First-principles data

orthorhombic TbRe4Ge2 (space group Cmmm, no. 65)
functional: anisotropic Eliashberg theory in r2SCAN
superconducting transition temperature from anisotropic Eliashberg theory with the r2SCAN functional: 6.6 K

trigonal Cs2Sc(HPO3)2Cl (space group P-3m1, no. 164)
functional: G0W0 with spin-orbit coupling
calculated VBM–CBM gap: 8.3 eV

tetragonal Sc3Pt4Zn (space group P4/mmm, no. 123)
functional: DFT (r2SCAN)
transport spin polarization (negative if minority spins dominate): 0.00 %
lowest plasma frequency ω_p along any direction: 2.74 eV
largest principal plasma frequency: 6.58 eV
ρλ product: 11.7 10⁻¹⁶ Ω m²
best-axis ρλ product: 8.5 10⁻¹⁶ Ω m²
resistivity times electron mean free path along the axis where the product is largest: 49.0 10⁻¹⁶ Ω m²

orthorhombic BeP2 (space group Pna2_1, no. 33)
functional: hybrid DFT (HSE06)
total magnetic moment per atom: 0.0 Bohr magnetons per atom